Calculated properties

compound & symmetry & system & method & remark & surface formation energy [J m⁻²] \\
\hline
ScAsS & P3m1 & (0001) surface & PBEsol & - & 0.05 \\
SrOs3PtSb12 & R-3, #148 & (02-21)-oriented surface & r²SCAN & - & 0.98 \\
KBa3Hf2Nb2O12 & P4/mmm, #123 & (201)-oriented surface & r²SCAN+rVV10 & - & 1.44 \\
TlVCl6 & C2/c, #15 & (100)-oriented surface & r²SCAN+rVV10 & - & 0.22 \\
MnP-type WP & - & (210)-oriented surface & r²SCAN & - & 1.77 \\
CaMnO3 & Cmcm, #63 & (131)-oriented surface & r²SCAN+U & - & 1.29 \\
ZnGaBO4 & R3 & (01-12) surface & r²SCAN & may be polar & 1.21 \\
Sr2Ag4Nb3O10 & Cmmm, #65 & (021)-oriented surface & r²SCAN+rVV10 & - & 1.20 \\
BeGa4S7 & Imm2 & (141) surface & r²SCAN & - & 0.56 \\
BaSnIr2O6 & R-3, #148 & (0001)-oriented surface & r²SCAN & may be polar & 1.22 \\
Mo2B & Fddd, #70 & (113)-oriented surface & r²SCAN & - & 3.28 \\
Cu3Mg2SbO6 & R-3c, #167 & (10-10)-oriented surface & r²SCAN & - & 1.22 \\
ScGaTeO6 & P42nm, #102 & (100)-oriented surface & r²SCAN & - & 1.30 \\
TaWSi4 & P4/nmm & (110) surface & r²SCAN & - & 2.39 \\
Ca3Sc4O8 & R-3m, #166 & (02-21)-oriented surface & r²SCAN & - & 1.16 \\
BeInAsTe & R3m & (11-20) surface & r²SCAN+rVV10 & - & 0.61 \\
ullmannite-type IrSbSe & - & (100)-oriented surface & r²SCAN & - & 1.19 \\
WSeS & P-6m2, #187 & (11-28)-oriented surface & r²SCAN+rVV10 & - & 1.52 \\
KBaSb & F-43m & (111) surface & r²SCAN & may be polar & 0.32 \\
Zn2P2S & I-4m2 & (301) surface & r²SCAN & perhaps lowered by a distortion & 0.70 \\
GaAl4N5 & R3m & (11-20) surface & r²SCAN & - & 2.40 \\
NbRu3RhGa3 & R-3m, #166 & (21-31)-oriented surface & PBEsol & - & 2.41 \\
BaMg3GeN4 & Cm, #8 & (010)-oriented surface & r²SCAN & - & 1.42 \\
PdHgAs & I4/mmm, #139 & (116)-oriented surface & PBEsol & - & 0.73 \\